We ran derived from AMSET without the carriers' screening of phonons (r2SCAN's bands fitted to HSE06's, with spin-orbit coupling), and from the phonons' Boltzmann equation (r2SCAN+rVV10) on defect chalcopyrite Ga2S4Zn and found that its figure of merit zT at 600 K and optimal hole doping, with κ_l scaled from its 300 K value is 0.121.

We ran derived from AMSET without the carriers' screening of phonons (r2SCAN's bands fitted to HSE06's, with spin-orbit coupling), and from the phonons' Boltzmann equation (r2SCAN+rVV10) on Zn2SiSe4 [I-4] (temperature: 300) and found that its figure of merit zT at 600 K and optimal hole doping, with κ_l scaled from its 300 K value is 0.196.

We ran derived from AMSET without the carriers' screening of phonons (r2SCAN's bands fitted to HSE06's, with spin-orbit coupling), and from the phonons' Boltzmann equation (r2SCAN) on Cu2Se3Si [Cc, monoclinic] and found that its figure of merit zT at 600 K and optimal hole doping, with κ_l scaled from its 300 K value is 0.6.

We ran derived from AMSET without the carriers' screening of phonons (r2SCAN's bands fitted to HSE06's, with spin-orbit coupling), and from the phonons' Boltzmann equation (r2SCAN+rVV10) on ordered MgTe0.5Se0.5 [R3m, rhombohedral] and found that its figure of merit zT at 600 K and optimal hole doping, with κ_l scaled from its 300 K value is 0.0448.

When pyrite-type MgSe2 [Pa-3] is calculated with derived from AMSET without the carriers' screening of phonons (r2SCAN's bands fitted to HSE06's, with spin-orbit coupling), and from the phonons' Boltzmann equation (r2SCAN+rVV10), the figure of merit zT at 600 K and optimal hole doping, with κ_l scaled from its 300 K value is 0.292.

When wurtzite-stannite CdCu2GeS4 is calculated with derived from AMSET without the carriers' screening of phonons (r2SCAN's bands fitted to HSE06's, with spin-orbit coupling), and from the phonons' Boltzmann equation (r2SCAN), the figure of merit zT at 600 K and optimal hole doping, with κ_l scaled from its 300 K value is 0.335.

We ran derived from AMSET without the carriers' screening of phonons (r2SCAN's bands fitted to HSE06's, with spin-orbit coupling), and from the phonons' Boltzmann equation (r2SCAN+rVV10) on ordered CdSn0.5Si0.5As2 [I-4, tetragonal] and found that its figure of merit zT at 600 K and optimal hole doping, with κ_l scaled from its 300 K value is 0.53.

We ran derived from AMSET without the carriers' screening of phonons (r2SCAN's bands fitted to HSE06's, with spin-orbit coupling), and from the phonons' Boltzmann equation (r2SCAN+D4) on Bi2Se2S [R-3m] and found that its figure of merit zT at 600 K and optimal hole doping, with κ_l scaled from its 300 K value is 0.29.

We ran derived from AMSET without the carriers' screening of phonons (r2SCAN's bands fitted to HSE06's, with spin-orbit coupling), and from the phonons' Boltzmann equation (r2SCAN+rVV10) on Ca3Se4Sn [R-3m, rhombohedral] (temperature: 300) and found that its figure of merit zT at 600 K and optimal hole doping, with κ_l scaled from its 300 K value is 0.1.

We ran derived from AMSET without the carriers' screening of phonons (r2SCAN's bands fitted to HSE06's, with spin-orbit coupling), and from the phonons' Boltzmann equation (r2SCAN) on chalcopyrite InLiSe2 and found that its figure of merit zT at 600 K and optimal hole doping, with κ_l scaled from its 300 K value is 0.133.

We ran derived from AMSET without the carriers' screening of phonons (r2SCAN's bands fitted to HSE06's, with spin-orbit coupling), and from the phonons' Boltzmann equation (r2SCAN) on Cu2Al2TeS3 [C2] and found that its figure of merit zT at 600 K and optimal hole doping, with κ_l scaled from its 300 K value is 0.298.

When ordered Mg0.5Hg0.5Te [I-42d, tetragonal] (temperature: 300) is calculated with derived from AMSET without the carriers' screening of phonons (r2SCAN's bands fitted to HSE06's, with spin-orbit coupling), and from the phonons' Boltzmann equation (r2SCAN+rVV10), the figure of merit zT at 600 K and optimal hole doping, with κ_l scaled from its 300 K value is 0.895.